EAM (force field) run on intermetallic Ni2AuAl4 (R-3m) finished: second-order elastic constant C11 = 99.59 GPa, second-order elastic constant C12 = 103.4 GPa, second-order elastic constant C13 = 88.34 GPa, second-order elastic constant C33 = 100.7 GPa, second-order elastic constant C44 = 26.83 GPa
LDA run on intermetallic W2Ru7Ir (P3m1) (remark: doubtful: it includes the strain energy of another functional's geometry) finished: E_f = 0.01 eV/atom
WC run on AlB2-type NbB2 (P6/mmm), +3.6% biaxial strain in the (10-10) plane finished: D(E) averaged from about 0.2 eV below to about 0.2 eV above EF = 0.383 states/eV per atom, avg. Fermi velocity vF = 7.554 10⁵ m/s, strain-induced change in total energy = 44.03 meV/atom, mean biaxial stress (tension positive) = 20.16 GPa
vdW-DF-cx run on copper zinc oxide (CuZnO2) (P3m1), -1% [1-100] uniaxial strain finished: D(E) averaged from about 0.2 eV below to about 0.2 eV above EF = 0.689 states/eV per atom, avg. Fermi velocity vF = 2.150 10⁵ m/s, strain-induced change in total energy = 0.110 meV/atom, uniaxial normal stress (compression negative) = -0.632 GPa
HSE06 run on Cu4CdHgCl8 (Amm2), on the lattice of Cu4CdHgBr8 finished: avg. NN distance rNN = 2.429 Å, average nearest-neighbor distance at the 3-coordinate Cl site = 2.459 Å
HSE06 run on CrSiO3 (Pmma), spiral magnetic structure, 120° turn angle finished: net spin moment = 0.00 μB/atom
HSEsol run on rubidium indium bismuth hydride (RbInBiH) (P3m1), at the lattice parameters of RbGaBiH finished: calculated direct band gap = 0.944 eV
PBEsol run on Y2ZnSi (P4/mmm) finished: E_f = -0.52 eV/atom